DFT results

## Y2TiPd9 [P4/mmm]
optB86b-vdW results
near-Fermi-level density of states (DOS, window half-width ≈ 0.4 eV): 0.515 states/eV per atom

## CoAgCu4 [P4mm], neutral Ag-on-Co antisite, 54-atom cell
OFR2 results
near-Fermi-level density of states (DOS, window half-width ≈ 0.4 eV): 0.500 states/eV per atom
spin polarisation of the electronic states near the Fermi level: -38.66 %
total spin moment ms of the cell: 12.51 Bohr magnetons
maximum spin magnetic moment on a single atom: 1.666 Bohr magnetons

## Cr2Co3Ni3 [Pmmm], Mn substituting for Ni (next to 6 Co, 4 Cr and 2 Ni), 1 in 12
r2SCAN results
remark: doubtful: the cells may be in different spin or electronic states, so their differences needn't come from the stated change
near-Fermi-level density of states (DOS, window half-width ≈ 0.4 eV): 1.174 states/eV per atom
spin polarisation of the electronic states near the Fermi level: 26.73 %
total spin moment ms of the cell: 32.75 Bohr magnetons

## Ta2NbSb [P42/mmc], neutral antimony vacancy, supercell of 32 atoms
r2SCAN results
near-Fermi-level density of states (DOS, window half-width ≈ 0.4 eV): 0.789 states/eV per atom

## β-PdCu, magnesium on the copper site, 1 of 16 replaced
HSE06 results
remark: doubtful
near-Fermi-level density of states (DOS, window half-width ≈ 0.4 eV): 0.235 states/eV per atom

## La5As4S [Fmmm], bismuth on the arsenic site (site 1 of 2), 1 of 12 replaced
rev-vdW-DF2 results
near-Fermi-level density of states (DOS, window half-width ≈ 0.4 eV): 0.235 states/eV per atom

## NbFe4Pd [F-43m], neutral iron-on-palladium antisite defect, supercell of 24 atoms
PBEsol results
near-Fermi-level density of states (DOS, window half-width ≈ 0.4 eV): 0.987 states/eV per atom
spin polarisation of the electronic states near the Fermi level: -16.65 %
total spin moment ms of the cell: 28.05 Bohr magnetons
maximum spin magnetic moment on a single atom: 2.827 Bohr magnetons

## Cr3Al [Pm-3n]
HSE06 results
near-Fermi-level density of states (DOS, window half-width ≈ 0.4 eV): 0.523 states/eV per atom

## SrMg4Pd2 [P42/mnm]
HSE06 results
near-Fermi-level density of states (DOS, window half-width ≈ 0.4 eV): 0.359 states/eV per atom

## Ti2Cr2AlC3 MAX phase, manganese on the chromium site, 25% Mn doping
HSE06 results
near-Fermi-level density of states (DOS, window half-width ≈ 0.4 eV): 0.166 states/eV per atom
spin polarisation of the electronic states near the Fermi level: -3.56 %
total spin moment ms of the cell: 9.514 Bohr magnetons
maximum spin magnetic moment on a single atom: 2.724 Bohr magnetons

## Ti3Nb13 [Amm2], hafnium on the niobium site (site 2 of 7), 3.85% Hf doping
HSE06 results
near-Fermi-level density of states (DOS, window half-width ≈ 0.4 eV): 1.025 states/eV per atom

## Y2Pt2Sn [P4/mbm], nickel on the platinum site, 1 of 12 replaced
r2SCAN results
near-Fermi-level density of states (DOS, window half-width ≈ 0.4 eV): 0.469 states/eV per atom

## Hf2ZrSe2Te4 [P3m1]
rev-vdW-DF2 results
near-Fermi-level density of states (DOS, window half-width ≈ 0.4 eV): 0.220 states/eV per atom

## In2Al2N3As [Pm]
HSE06 results
near-Fermi-level density of states (DOS, window half-width ≈ 0.4 eV): 0.073 states/eV per atom

## A15 Ta3Sn, beryllium on the tin site, 1 of 8 replaced
SCAN+rVV10 results
near-Fermi-level density of states (DOS, window half-width ≈ 0.4 eV): 0.966 states/eV per atom

## gersdorffite-P213 (nickel arsenic sulfide), neutral nickel vacancy, supercell of 24 atoms
PBEsol results
near-Fermi-level density of states (DOS, window half-width ≈ 0.4 eV): 0.408 states/eV per atom

## Mg12PtIn3 [P4/mmm], mercury on the indium site (site 2 of 2), 1 of 6 replaced
revTPSS results
near-Fermi-level density of states (DOS, window half-width ≈ 0.4 eV): 0.413 states/eV per atom

## Sr2RuGa [R3m]
PBEsol results
near-Fermi-level density of states (DOS, window half-width ≈ 0.4 eV): 0.693 states/eV per atom

## CrZrTaC3 [Imm2]
MVS results
near-Fermi-level density of states (DOS, window half-width ≈ 0.4 eV): 0.313 states/eV per atom
spin polarisation of the electronic states near the Fermi level: 45.60 %
maximum spin magnetic moment on a single atom: 2.533 Bohr magnetons

## Ti2MoCo [P4/mmm], manganese on the cobalt site, 1 of 8 replaced
PBEsol results
near-Fermi-level density of states (DOS, window half-width ≈ 0.4 eV): 0.899 states/eV per atom
total spin moment ms of the cell: 0.000 Bohr magnetons
maximum spin magnetic moment on a single atom: 0.000 Bohr magnetons

## Si3C4 [Imm2]
OFR2 results
near-Fermi-level density of states (DOS, window half-width ≈ 0.4 eV): 0.110 states/eV per atom

## NiCu5In2 [P4/mmm], neutral oxygen interstitial defect, supercell of 32 atoms
BEEF-vdW results
near-Fermi-level density of states (DOS, window half-width ≈ 0.4 eV): 0.360 states/eV per atom

## PdGeTe [P213], neutral Ge-on-Pd antisite, 24-atom cell
HSE06 results
near-Fermi-level density of states (DOS, window half-width ≈ 0.4 eV): 0.274 states/eV per atom

## Nb2RuIr9 [P4/mmm], neutral ruthenium-on-niobium antisite defect, supercell of 48 atoms
HSE06 results
near-Fermi-level density of states (DOS, window half-width ≈ 0.4 eV): 0.542 states/eV per atom

## Pt9Sn2Sb [P4/mmm]
HSE12s results
near-Fermi-level density of states (DOS, window half-width ≈ 0.4 eV): 0.289 states/eV per atom

## Zr2Ir3Ni3 [Pmmm]
TM results
near-Fermi-level density of states (DOS, window half-width ≈ 0.4 eV): 0.781 states/eV per atom

## Sc5Sn3 [P63/mcm], germanium on the tin site, 1 of 12 replaced
r²SCAN+SOC results
near-Fermi-level density of states (DOS, window half-width ≈ 0.4 eV): 0.661 states/eV per atom

## CuGa2Te4 [P-42m], neutral gallium-on-copper antisite defect, supercell of 28 atoms
r2SCAN results
near-Fermi-level density of states (DOS, window half-width ≈ 0.4 eV): 0.348 states/eV per atom

## Sc2HfRu3 [P-3m1], neutral ruthenium vacancy (next to 4 Hf and 4 Sc), supercell of 36 atoms
r2SCAN results
near-Fermi-level density of states (DOS, window half-width ≈ 0.4 eV): 0.593 states/eV per atom

## TaNbMo2S8 [Pmm2], neutral Mo vacancy (site 1 of 2), 24-atom cell
r²SCAN+D3(BJ) results
near-Fermi-level density of states (DOS, window half-width ≈ 0.4 eV): 0.646 states/eV per atom

## AuAg [P-3m1], neutral gold-on-silver antisite defect, supercell of 36 atoms
PBEsol results
remark: doubtful
near-Fermi-level density of states (DOS, window half-width ≈ 0.4 eV): 0.341 states/eV per atom

## VMo8 [I4/mmm], neutral molybdenum vacancy (next to 8 Mo), supercell of 27 atoms
r²SCAN+SOC results
near-Fermi-level density of states (DOS, window half-width ≈ 0.4 eV): 0.660 states/eV per atom